First-principles data

We ran OFR2 on a Cu_In⁰ center in CuInSn in P4/nmm (24-site supercell) and found that its density of states within about 0.4 eV of the Fermi level is 0.384 states/eV per atom.

When Ba2LaZrO6 in C2/m is calculated with MS1, the density of states within about 0.4 eV of the Fermi level is 0.927 states/eV per atom.

When GeSiC3 in Imm2 is calculated with MS2 (remark: doubtful: it includes the strain energy of another functional's geometry), the formation energy is 0.51 eV/atom.

We ran LAK on Cd4Si3GeP4As4 in P1 (remark: doubtful: it includes the strain energy of another functional's geometry) and found that its formation energy is -0.22 eV/atom.

When PdAl4Si (110) in I4_1/amd (4.2 Å thick layer) is calculated with LDA, the work function is 4.41 eV.

When Mo2IrPt5 in Amm2 is calculated with r2SCAN, the density is 18.62 g/cm³, the mean distance to the nearest neighbour is 2.706 Å, the lattice constant a is 4.586 Å, the lattice constant b is 5.500 Å, the lattice constant c is 9.615 Å and the mean distance from Ir to its 12 nearest neighbours is 2.781 Å.

When Ti4Nb4Zn in I4/mmm is calculated with PET-MAD-S 1.6 (machine-learned potential), the shear modulus (Hill average) is 31.42 GPa, the Young's modulus (Hill average) is 86.80 GPa, the elastic constant C11 is 153.9 GPa, the elastic constant C12 is 101.7 GPa, the elastic constant C13 is 107.8 GPa and the elastic constant C33 is 156.9 GPa.

When the (10-10) surface of MgHfAs2 in R-3m (6.6 Å film) is calculated with LDA, the calculated band gap is 0.00 eV.

When a neutral Mg-on-Ni antisite in MgNi4Al8 in C2/m (26-atom cell, from the pure elements) is calculated with HSE06 (remark: doubtful: it includes the strain energy of another functional's geometry), the formation energy is 2.72 eV.

We ran r²SCAN+rVV10 on a V_P⁰ center in SrRuP in P4/nmm (24-site supercell) and found that its density of states within about 0.4 eV of the Fermi level is 0.624 states/eV per atom.

We ran r2SCAN on Sc4Sb2PS in P2/m and found that its lattice constant a is 6.771 Å, its lattice constant b is 3.910 Å and its lattice constant c is 6.910 Å.

We ran HLE16 on a neutral Sb-on-Mn antisite in LiMnSb in P4/nmm (24-atom cell) and found that its net spin moment of the cell is 3.994 μB and its largest spin moment on one atom is 4.415 μB.